DFT results

[PBEsol with the coupling to phonons] intermetallic LaIn2 [No. 74]: Sommerfeld coefficient γ = 8.29 mJ/(mol K²)